Calculated properties

Formula	Symmetry	System	Method	Result
MnV3	Fm-3m	(110) face, 6.1 Å film	BLYP	near-Fermi-level density of states (DOS, window half-width ≈ 0.2 eV) 1.339 states/eV per atom
Y3AuZn2	P4/mmm	(110) surface, 7.5 Å film	r2SCAN	surface energy 1.16 J/m^2